Calculated properties

Pt3S2Se4 (C2/m)
functional: PBE+D3(BJ)
volume: 19.1 Å³/atom

MnZn4Se5 (R3m)
functional: AM05
largest spin moment on one atom: 4.634 μB

In2GaP3 (P3m1), (11-20) surface, 4.1 Å film
functional: MACE-MPA-0 (machine-learned potential)
surface energy: 0.50 J/m2

As2GaLiNa2 (Cmce)
functional: PBE0@PBE
calculated band gap: 1.94 eV

La3Ni2B2N3 (I4/mmm), (100) surface, 3.7 Å film
functional: DFT (PBEsol)
remark: doubtful
density of states within about 0.2 eV of the Fermi level: 0.388 states/eV per atom

C3Si5 (P3m1)
functional: MEAM (force field)
energy of mixing from C and Si in the P63/mmc structure: 102.8 meV/atom

Heusler MnCo2Si (Fm-3m), (110) surface, 5.8 Å film
functional: DFT-LDA
mean distance to the nearest neighbour: 2.326 Å
distance between the film's outermost nuclei: 4.067 Å
shortest distance between two atoms: 2.255 Å

In3N4Y (P21/m)
functional: r2SCAN meta-GGA
volume: 13.2 Å³/atom